Computed values

Crystal & Space group & System & Method & Calculated bandgap [eV] \\
\hline
orthorhombic La$_{2}$CoPtGe$_{4}$ & Amm2, no. 38 & (010) facet, 10.7 Å thick & DFT (r2SCAN) & 0.00 \\
tetragonal NiAu & P4/nmm, no. 129 & - & hybrid DFT (HSE06) & 0.00 \\
rhombohedral Ti$_{2}$Cr$_{2}$C$_{3}$N & R$\bar{3}$m, no. 166 & (11$\bar{2}$0) facet, 5.9 Å thick & DFT (PBEsol) & 0.00 \\
BiSb2GaSe6 & Cm & sheet, 2 layers & HSEsol+SOC & 0.77 \\